Simulation summary

transition-state theory on r2SCAN+rVV10 predicts that the reaction AlMe2(OiPr) → AlMe(OiPr)* + Me* (AlMe2(OiPr) = isopropoxodimethylaluminium) at a full inhibitor layer of acetylacetone (enol) (bound by Hacac → C5H7O2* + ½ H2; 2.7 per nm²) on bare Cu(111) (1.48 nm² cell, gas at 10 Pa) (remark: not checked against measurements; from a constrained structure, not a true saddle; the inhibitors move aside, over an unknown barrier; the product can fall back, so it assumes a further step that takes 1 s; the top may be a constrained point on the way into the layer; with estimated vibrations) has a log10 of the net turnover frequency in s⁻¹ at 150 °C, neglecting competing reactions of -0.9.
transition-state theory on r2SCAN+rVV10 gives the reaction [C3H4F3S]* + HfCl4 → Cl* + [C3H4F3S]HfCl3 at a full inhibitor layer of CF3C2H4SH (bound by CF3C2H4SH → C3H4SF3* + ½ H2; 6.1 per nm²), less one molecule per cell, on bare W(110) slab (at a gas pressure of 10 Pa, in a 1.48 nm² simulation cell) (remark: not checked against measurements; the reference layer relaxed to a lower form; with estimated vibrations) an E_a,des of the gaseous product at 250 °C (Arrhenius) of 1.58 eV, a log₁₀ of the Arrhenius prefactor for desorption of the gaseous reaction product, in s⁻¹, at 250 °C of 20.6 and a base-10 logarithm of the product desorption rate constant in s⁻¹ at 250 °C of 5.4.
transition-state theory on HSE06-D3(BJ)//r2SCAN+rVV10 gives the reaction O-H* + HfCp(NMe2)3 → O-Hf(C5H5)(NMe2)2* + HNMe2 (HfCp(NMe2)3 = (cyclopentadienyl)tris(dimethylamido)hafnium) at a full inhibitor layer of octylphosphonic acid (bound by OctPO3H2 + OH* → PC8H17O3* + H* + H2O; 5.0 per nm²) on amorphous HfO2 with 6.7 OH per nm² (1.19 nm² cell, gas at 10 Pa) (remark: not checked against measurements; a structure isn't fully relaxed; from a constrained structure, not a true saddle; one patch of a glass that a learned potential made; the final products' energy is unknown; the reference layer relaxed to a lower form; with estimated vibrations) a log10 of the net turnover frequency in s⁻¹ at 150 °C, neglecting competing reactions of -216.0, a log10 of the net turnover frequency in s⁻¹ at 250 °C, neglecting competing reactions of -176.1 and a log10 of the net turnover frequency in s⁻¹ at 350 °C, neglecting competing reactions of -148.9.
r2SCAN+rVV10 gives the reaction NiCp2 → Ni(C5H5)* + C5H5* (NiCp2 = bis(cyclopentadienyl)nickel) at a full inhibitor layer of aniline (bound by aniline → C6H6N* + ½ H2; 1.9 per nm²), less one molecule per cell, on bare Ru(0001) slab (simulation cell cross-section 1.57 nm²) (remark: not checked against measurements) an adsorbed-product state energy with respect to the isolated reactants of -4.09 eV.
r2SCAN+rVV10 gives H2 adsorbed on AlN(0001), with NH2 on three in four of the top Al atoms and NH3 on the rest, carrying the product of N-H* + Ru(EtCp)(NC4H4) → N-Ru(EtCp)* + pyrrole (1.00 nm² cell) (remark: the polar slab has an unscreened field; the precursor's own reaction is doubtful) a d_min(H_molecule–N_surface) of 2.81 angstrom and a q_Bader of the adsorbed molecule of 0.00 e.
HSE06-D3(BJ)//r2SCAN+rVV10 predicts that the reaction O-H* + Ni(dmap)2 → O-Ni(dmap)* + Hdmap (Ni(dmap)2 = bis(1-dimethylamino-2-propoxo)nickel) on methylated a-SiO2 representing SiOCH, with surface densities of 2.8 nm⁻² for Si-CH3 and 1.4 nm⁻² for OH (simulation cell cross-section 1.45 nm²) (remark: not checked against measurements; one patch of a glass that a learned potential made; the slab may have a lower form) has an adsorbed-product state energy with respect to the isolated reactants of -1.47 eV, a reaction energy from the separated reactants to the separated products of -0.22 eV and a desorption energy E_des of the gas-phase product of 1.24 eV.
transition-state theory on r2SCAN+rVV10 predicts that the reaction [CH3O3S]* + Ru(tmm)(CO)3 → [CH3O3S]Ru(tmm)(CO)2* + CO (Ru(tmm)(CO)3 = tricarbonyl(trimethylenemethane)ruthenium) at a full inhibitor layer of methanesulfonic acid (bound by MeSO3H → CH3SO3* + ½ H2; 5.6 per nm²), less one molecule per cell, on pristine (100) surface of TiN (at a gas pressure of 10 Pa, in a 1.78 nm² simulation cell) (remark: not checked against measurements; from a constrained structure, not a true saddle; its electronic state is in doubt; with estimated vibrations) has an Arrhenius activation energy for reaction from the adsorbed state (250 °C) of 1.97 eV, a log₁₀ of the Arrhenius prefactor for the surface reaction starting from the adsorbed state, in s⁻¹, at 250 °C of 11.3, a log10(k/s⁻¹) from the adsorbed state at 250 °C of -7.7, a log10 of the reverse rate constant in s⁻¹ at 250 °C of 2.4 and a decadic logarithm of the reaction probability per incident molecule at 250 °C of -18.4.
transition-state theory on optB88-vdW//r2SCAN+rVV10 gives the reaction C2H3O2* + H2 → AcOH + H* at a full inhibitor layer of acetic acid (bound by AcOH → C2H3O2* + H*; 3.2 per nm²) on clean C54-TiSi2(001) (at a gas pressure of 10 Pa, in a 1.57 nm² simulation cell) (remark: r2SCAN+rVV10 missed its lab check on layers' densities and losses; other bonds change too; the loss may only thin the layer; the saddle covers only part of the step; the slab has a lower form) a log10 of the net turnover frequency in s⁻¹ at 150 °C, neglecting competing reactions of -11.2, a log10 of the net turnover frequency in s⁻¹ at 250 °C, neglecting competing reactions of -7.3, a log10 of the net turnover frequency in s⁻¹ at 350 °C, neglecting competing reactions of -4.7 and a log10 of the net turnover frequency in s⁻¹ at 450 °C, neglecting competing reactions of -3.1.